First-principles data

| formula | symmetry | theory | remark | formation energy referenced to the P4/mmm phases of IrCo2Al3 and IrCo2Ga3 [meV per atom] |
|---|---|---|---|---|
| IrCo2Al2Ga | #139 | HSE06 | doubtful | 12.13 |